clean Ge(001)-2×1, reaction N (adatom) + Ge (top layer) → N (top layer) + Ge (adatom) (an adatom's exchange into the top layer), 2.56 nm² cell by r2SCAN+rVV10 (remark: not checked against measurements) -> forward barrier from an intermediate state 0.43 eV, activation energy of the reverse reaction starting from an intermediate 0.33 eV, ΔE‡_overall, largest rise from any state to a subsequent one 0.43 eV
atomic I adsorbed on Al-terminated γ-TiAl(110), supercell area of 1.37 nm² by RPBE//rev-vdW-DF2 (remark: not checked against measurements; the surface itself rearranges; at best metastable in rev-vdW-DF2; lies above a mixture of thinner and denser layers in rev-vdW-DF2) -> average formation energy per adsorbed species at 5.8 per square nanometre, relative to I2 in the gas phase -1.02 eV
HfSiO4 (space group I41/amd), interstitial Mg by r2SCAN with HSE06 band edges (remark: a lower state may be missing; the carriers may be the host's own; a further charge may be stable) -> highest stable defect charge state 2 e, lowest stable defect charge state 0.00 e
amorphous oxide with a metal composition of In:Ga:Zn = 1:2:1, O atom (bonded to 2 Ga and 1 Zn; 3.92 Å from the defect) at an O vacancy holding one H (charge +1; as H on metal; the missing O was bonded to 1 In and 2 Ga; nearest metals Ga at 1.8 Å, In at 1.9 Å, Ga at 2.2 Å, Ga at 3.6 Å and Ga at 3.7 Å) by r2SCAN meta-GGA (remark: such values missed their lab check; a learned potential made the glass; includes a lasting rearrangement of the glass) -> oxygen-17 quadrupolar coupling C_Q 4.07 MHz, EFG tensor asymmetry 0.47
fourth transition state in the aqueous cleavage of the Ge-O bond of Ge(OH)F2-OGe(OH)3 (a cluster model of GeO2) by acid hydrolysis with H3O⁺, 3 further explicit waters, etchant at 1 mol/L, associative path; at this point: Ge-O breaks and H transfer by ωB97M-V/SMD//B3LYP-D4 -> Ge(central)–O(leaving) Wiberg index 0.07, IAO atomic charge at the Ge centre 1.85 e, q_IAO(leaving O) -0.83 e
reaction Rh(cod)(Cp)* + O* → Rh(cyclo[CCHCHCHCH])(cod)* + OH* on Rh(111), cod: 1,5-cyclooctadiene by rev-vdW-DF2 (remark: this method puts whole depositions too far uphill) -> surface reaction energy ΔE, each adsorbate in its own cell -1.65 eV
ligand-dissociation step Ru(cyclo[C(CHCH3)CHCHCHCH])* ⟶ Ru* + cyclo[C(CHCH3)CHCHCHCH]* at the Ru(10-11) surface by rev-vdW-DF2 (remark: this method missed its lab check) -> activation barrier relative to the adsorbed reactant 0.27 eV
t-HfO2 (001) slab in vacuum (P42/nmc, 12 cation layers), pristine surface, indexed using lattice parameters 3.6, 3.6 and 5.2 Å by LDA on r2SCAN+rVV10 geometries (remark: not checked against measurements) -> surface energy (mean of both faces) 1.75 J/m², energy above the bulk monoclinic (P21/c) polymorph 346.7 meV per cation, energy of the uncleaved crystal above the bulk monoclinic phase (space group P21/c) 114.6 meV per cation, absolute electrostatic potential energy difference between the vacuum regions on either side of the slab 0.00 eV